At the PET-OMat-S (machine-learned potential) level, PtAg2Cu3 in P4mm shows a softest optical mode frequency at q = 0 (negative if unstable) of 68.60 1/cm.